Calculated properties

hydroxylated m-ZrO2(-111) at a bridging OH coverage of 4.5 nm⁻², surface Zr atom (bonded to 6 O, and to N of the adsorbate; 1.5 Å below the adsorbate-free surface's top heavy atom) beside the adsorbed product of the step O-Zr(C5H5)(NMe2)2* + O3 → O-Zr(C5H5)(NMe2)(NMeCH2-OOOH)* (earlier: ZrCp(NMe2)3 binds at O-H and loses NMe2 as HNMe2), θ = 0.75 nm⁻² by PBEsol ΔSCF on r2SCAN+rVV10 geometries (remark: its lab check passed, but had no case like this; its calibration, in a metal, may not carry over; the product may have lower forms; less sure for a transition metal in a compound) => Zr 3d5/2 binding energy (referenced to the vacuum level of the adsorbate-free surface, calibrated to one measured line) 185.56 eV